Calculated properties

compound & symmetry & case & method & change in electron potential energy across the fault in the direction of the cation face [eV] \\
\hline
SiC & P63mc & single Shockley stacking fault (4,2) on (0001), 6H polytype, Zhdanov numbers counted towards the Si face, under 2% tensile biaxial strain in the plane & HSE06 on r2SCAN geometries & -0.002 \\